According to DFT-r2SCAN, the (010) surface of CaRuO3 in Pnma has an adsorption energy of OH by r2SCAN of -0.34 eV, an adsorption energy of OOH by r2SCAN of 2.66 eV and an adsorption energy of OH less that of OOH by r2SCAN of -3.003 eV. At the r2SCAN+rVV10 level, tetragonal Cs₂K₂Au in P4/mmm shows a shear modulus of 3 GPa and a Young's modulus of 7 GPa. At the r2SCANh level, triclinic ScAl₇Te₁₆O₄₄ in P1 shows a calculated band gap of 4.05 eV. At the RPBE level, the (010) surface of Cu21Ag19 in P1 shows a surface energy of 0.78 J/m2. At the DFT-r2SCAN level, tetragonal Ti₃Si in P4₂/n shows a share of the equilibrium shape on {001} of 1.8 %. According to RPBE, the (0001) surface plane of trigonal W₂AlSi₃ in P3₁12 has an adsorption energy of whole H2 in RPBE of -0.64 eV. According to PET-MAD, on structures that it relaxed and DFT didn't, the (1 3 0) surface plane of orthorhombic V₃AsN in Cmcm (remark: on (130), next to V) has a barrier to splitting gaseous NH3 by a learned potential, which relaxed the structures of 0.09 eV, a barrier to splitting adsorbed NH3 by a learned potential, which relaxed the structures of 1.15 eV, a transition-state energy for splitting NH3 by a learned potential, which relaxed the structures of 0.092 eV and an energy of NH3's fragments side by side by a learned potential, which relaxed the structures of -0.59 eV. According to r2SCAN+rVV10, against HSE06's band edges, Cu on the Hg site in cinnabar-type HgSe in P3₂21 has a defect's acceptor level, above the valence-band top of 0.66 eV, a defect's deepest level, from the nearer band edge of 0.66 eV, a peak of the defect's emission of 0.56 eV and a defect's classical barrier to capture of 0.39 eV. According to DFT-r2SCAN, lautite (CuAsS) has a shear modulus of 35 GPa and a Young's modulus of 90 GPa. At the DFT-r2SCAN level, the (211) surface of CaMgCu4 in F-43m shows a surface energy of 1.20 J/m2. At the DD-r2SCANH with spin-orbit coupling level, monoclinic Pb₃SiO₅ in P2₁ shows a calculated band gap of 3.68 eV. At the DFT-r2SCAN level, the (001) surface of KSn3As3 in Pnma shows an ionization energy of 3.62 eV.